{"compound": "NbN", "space_group": "P-6m2", "system": "dissolved Cu, rich limits set by the pure elements or spontaneous vacancies, ignoring other compounds", "method": "PBEsol on r2SCAN geometries", "remark": "not checked against measurements", "Nb-rich equilibrium activation enthalpy of interstitial diffusion, with its most stable site as the zero of energy [eV]": 6.93, "N-rich equilibrium activation enthalpy of interstitial diffusion, with its most stable site as the zero of energy [eV]": 9.59}
{"compound": "heavily Al-doped Si3Ge (P-4m2) with 1.56% substitution on the Ge sublattice (1.9×10²⁰ cm⁻³)", "system": "ordered alloy, periodically repeated neutral dopants, lattice constants fixed at the undoped r2SCAN values, no SOC", "method": "DFT (r2SCAN)", "remark": "the same calculation in HSE06 missed its lab check", "computed carrier-induced bandgap shift at matched hole density (undoped host, uniform neutralising background) [eV]": 0.004, "Drude effective mass of the pure host with as many valence-band holes on a homogeneous negative background [mₑ]": 0.315, "ħω_p (unscreened, undoped host with jellium background, equal hole density) [eV]": 0.908}
{"compound": "bcc Mo(110) with 3.6 × 10¹⁴ atoms/cm² of randomly deposited Cl after a post-deposition anneal", "system": "sample-averaged (N = 2), 112 Å² surface area per cell", "method": "r2SCAN + Boltzmann transport", "remark": "this method missed its lab check", "diffusivity of surface scattering, 1 - p (0 if perfectly specular)": 0.523, "Δρ·d per surface, thick-film limit, averaged over current directions [μΩ cm nm]": 5.51, "surface-scattering contribution to the resistivity–thickness product per surface, thick-film limit, current along [001] [μΩ cm nm]": 6.03, "surface-scattering contribution to the resistivity–thickness product per surface, thick-film limit, current along [1-10] [μΩ cm nm]": 5.00}
{"compound": "F/Si(100)-(2×1) with F-Si-Si-F dimers", "system": "etch step (*Si)CF3 → *SiF + CF2(g) (CF2 leaving; once the site has reacted with 2 F2; C in place of the reacting Si atom), in-plane cell area of 1.18 nm²", "method": "RPBE//r2SCAN+rVV10", "remark": "r2SCAN+rVV10 missed its lab check on barriers; a lower path may exist; other bonds change too; the saddle covers only part of the step", "forward barrier height ΔE‡ [eV]": 1.19, "ΔE_overall (maximum of later-state minus earlier-state energy, incl. desorption) [eV]": 1.26}
{"compound": "Ga1 In1 O4 Zn1", "space_group": "R3m", "system": "gallium-site magnesium, modeled as ordered, 1 x 10^20 defects per cm^3 of charge -1, ignoring phonon scattering by free carriers, mean over all directions", "method": "r2SCAN + T-matrix and Boltzmann transport", "remark": "this method missed its lab check on dopants that give free carriers; the defect's scattering is probably a little low; the real, disordered material conducts heat much less well", "lattice thermal conductivity κL at 300 K for a boundary mean free path of 20 nm [W/m-K]": 5.48, "lattice thermal conductivity κL at 300 K for a boundary mean free path of 100 nm [W/m-K]": 9.88, "lattice thermal conductivity κL at 300 K for a boundary mean free path of 1000 nm [W/m-K]": 16.8}
{"compound": "titanium-doped HfO2, monoclinic P21/c polymorph, 6.25% cation-site doping", "system": "on a (111) polar-phase template at 0% epitaxial strain, in its own energetically favored orientation, one Hf30Ti2O64 quasirandom configuration", "method": "r2SCAN+rVV10", "remark": "the monoclinic phase is strongly distorted", "average effective coordination number of Ti": 5.3, "d_mean(Ti), bond length [Å]": 1.963, "average effective coordination number of Hf": 6.2, "d_mean(Hf), bond length [Å]": 2.111, "average effective coordination number of O": 3.1, "d_mean(O), bond length [Å]": 2.103}
{"compound": "the gas-phase reaction ZrCl3(OtBu) → ZrCl3(OH) + Me2C=CH2", "method": "transition-state theory on r2SCAN-D4//PBE0-D3(BJ)", "remark": "not checked against measurements", "log10 of the high-pressure-limit rate constant in s⁻¹ at 200 °C": -6.1, "log10 of the high-pressure-limit rate constant in s⁻¹ at 300 °C": -2.6, "log10 of the high-pressure-limit rate constant in s⁻¹ at 400 °C": -0.1}
{"compound": "Ir", "space_group": "Fm-3m", "system": "step edge parallel to [010] between (100) terraces, non-reconstructed (301) vicinal slab, 1 ML step height, 5.8 Å terrace width", "method": "RPBE on rescaled PBEsol geometries", "remark": "such dipoles came out smaller than the few measured ones", "step dipole per period along the edge (positive values lower the work function) [D]": 0.268}
{"compound": "the aqueous conversion of [TiF2(OH)2(H2O)2] (distorted octahedral, singlet) to [TiF2(OH)2(H2O)] (trigonal bipyramidal, singlet)", "system": "balanced by liquid water", "method": "r2SCAN-D4/SMD//B3LYP-D4 with no outer waters", "remark": "not checked against measurements", "ΔG° at 25 °C [kJ/mol]": 8.5}
{"compound": "reaction TiBr4(g) + 13 AlH(CH3)2(g) → Al3Ti(s) + 6 Al(CH3)3(g) + 4 Al(CH3)2Br(g) + 13/2 H2(g)", "method": "rev-vdW-DF2", "remark": "this method missed its lab check, putting depositions too far uphill", "electronic contribution to the reaction energy [eV]": -7.33, "Gibbs free energy of reaction at 200 °C and 1 bar partial pressure of each gas [eV]": -7.31, "Gibbs free energy of reaction at 300 °C and 1 bar partial pressure of each gas [eV]": -7.38, "Gibbs free energy of reaction at 400 °C and 1 bar partial pressure of each gas [eV]": -7.44}
{"compound": "isolated neutral Ga–Bi atom pair", "system": "state: lowest found, energy reference: free atoms", "method": "scalar-relativistic PBE0", "remark": "not checked against measurements; lacks spin-orbit coupling, which matters here", "pair potential V(r) at r = 1.1 Å [eV]": 134.1, "pair potential V(r) at r = 1.2 Å [eV]": 84.75, "pair potential V(r) at r = 1.3 Å [eV]": 54.16, "pair potential V(r) at r = 1.4 Å [eV]": 34.78, "pair potential V(r) at r = 1.5 Å [eV]": 22.27, "pair potential V(r) at r = 1.6 Å [eV]": 14.09}
{"compound": "reaction MoBr2* → MoBr* + Br* on Mo3Si(110)", "method": "non-spin-polarized r2SCAN+rVV10//rev-vdW-DF2", "remark": "the same calculation in rev-vdW-DF2 missed its lab check; these minima needn't be the lowest", "forward barrier height from the neighbouring reactant-side minimum to the transition state [eV]": 0.449, "reverse activation energy relative to the adjacent product-side local minimum [eV]": 0.109}